First-principles data

| Compound | System | Functional | Remark | Result |
|---|---|---|---|---|
| bare Mo(110) | MoO2Cl2 adsorbed on a full inhibitor layer of thiophene (bound by thiophene → C4H4S*; 2.6 per nm²), 1.54 nm² cell | optB88-vdW//r2SCAN+rVV10 | not checked against measurements | non-dissociative adsorption energy (negative if bound) -2.07 eV |
| rearranged model of amorphous Al2O3 with OH termination in which chlorine replaces 0.9 OH groups per square nanometer | reaction OH(surface) + 1/2 Cl2(g) → Cl(surface) + 1/2 O2(g) + 1/2 H2(g), 1.11 nm² surface cell | r2SCAN+rVV10 | not checked against measurements; one patch of a glass that a learned potential made | average reaction energy from zero to this coverage 1.14 eV |
| non-crystalline SiO2 with 4.1 surface OH groups per square nanometer | reaction O-H* + Hf(MeCp)2Me(OMe) → O-Hf(MeCp)2Me* + MeOH (Hf(MeCp)2Me(OMe) = methoxo(methyl)bis(methylcyclopentadienyl)hafnium) at a full inhibitor layer of (dimethylamino)trimethylsilane (bound by SiMe3(NMe2) + H* → SiC3H9* + C2H7N; 2.8 per nm²), 1.45 nm² supercell | ωB97M-V//r2SCAN+rVV10 | not checked against measurements; a higher saddle may lie on the way; one patch of a glass that a learned potential made; the slab has a lower form | ETS relative to the separated reactants 2.02 eV; activation energy from the adsorbed state 2.86 eV; change in transition-state energy on inhibition, inhibited minus uninhibited, most favourable site on each surface 2.94 eV |
| gas-phase reaction Ru(CO)4(NMe3) → Ru(CO)4 + NMe3 | - | a collision-limit estimate on CCSD(T)//PBE0-D3(BJ) | not checked against measurements | log10(k∞,max/s⁻¹) at 200 °C 7.4; log10(k∞,max/s⁻¹) at 300 °C 9.6; log10(k∞,max/s⁻¹) at 400 °C 11.1 |